Simulation summary

formula  symmetry  case  functional  remark  result
MgSrZn$_{2}$  R$\bar{3}$m, no. 166  (11$\bar{2}$0) surface plane, d$_{slab}$ = 4.6 Å  PBEsol  -  surface energy σ 0.7 J/m²
NiPd$_{3}$Sb$_{8}$  R$\bar{3}$, no. 148  $\mathrm{C_{i}}^{0}$ defect, simulation box of 24 atoms  r2SCAN  -  N(E) within ~0.4 eV of E$_{F}$ 0.366 states/eV per atom
CdSe$_{2}$Te$_{3}$Zn$_{4}$  Cm, no. 8  $\mathrm{V_{Se}}^{0}$ defect (next to 2 Cd and 2 Zn), simulation box of 30 atoms  DD-r2SCANH  -  calculated largest gap near E$_{F}$ 2.134 eV; calculated ε(lowest unoccupied) − ε(highest occupied) 2.134 eV
CoPt3Ni2  C2/m  (100) surface, 12.9 Å film  PBEsol+SOC  -  N(E) within ~0.2 eV of E$_{F}$ 1.448 states/eV per atom; maximum atom-resolved spin moment 1.923 Bohr magnetons; maximum on-site orbital magnetic moment (absolute value) 0.122 Bohr magnetons
Co$_{2}$FeNi$_{2}$Pt$_{5}$  P4/mmm, no. 123  (110) surface plane, d$_{slab}$ = 5.7 Å  HSE06  -  calculated E$_{g}$ 0.0 eV
Ga2Al3As3Sb2  I-4m2  (100) surface, 4.2 Å film  GAM  -  electron affinity χ 3.6 eV
CuGaSe$_{3}$Zn  Cm, no. 8  (010) surface plane, d$_{slab}$ = 4.0 Å  HISS  -  calculated E$_{g}$ 3.1 eV
AgGeP$_{3}$Si  Cm, no. 8  (010) surface plane, d$_{slab}$ = 7.5 Å  PBEsol+D3(BJ)  doubtful: it includes the strain energy of another functional's geometry  surface energy σ 1.0 J/m²
Ag$_{2}$AsS$_{3}$  Imm2, no. 44  (010) surface plane, d$_{slab}$ = 22.8 Å  LDA  -  N(E) within ~0.2 eV of E$_{F}$ 0.410 states/eV per atom
Ga$_{2}$Ni$_{5}$Pt$_{2}$  C2/m, no. 12  -  OFR2  -  N(E) within ~0.2 eV of E$_{F}$ 1.141 states/eV per atom
Co$_{3}$Cu$_{5}$Ru$_{2}$  P$\bar{6}$m2, no. 187  -  PET-OMat-S (machine-learned potential)  -  E$_{form}$ 0.1 eV atom⁻¹
SbSc$_{2}$Te  R3m, no. 160  (11$\bar{2}$0) surface plane, d$_{slab}$ = 8.1 Å  r2SCAN  -  WF 3.8 eV